DFT results

C15 Co2Ti [Fd-3m, #227], Ag_{Ti}, sublattice concentration 1/16 by r²SCAN-L (remark: doubtful: it includes the strain energy of another functional's geometry) → substitutional energy 1.6 eV
Mg2Si [Fm-3m, #225], Bi_{Si}, sublattice concentration 1/16 by SevenNet-0 (machine-learned potential) → substitutional energy -0.1 eV
ordered ZnSe0.5Te0.5 [Cm, #8], S_{Te} (site 2 of 3), sublattice concentration 1/9 by PET-OMAD-S (machine-learned potential) → substitutional energy -0.7 eV
Au4CuGa2Sr [R-3m, #166], Cd_{Cu}, sublattice concentration 1/4 by r²SCAN+SOC (remark: doubtful: it includes the strain energy of another functional's geometry) → substitutional energy 0.1 eV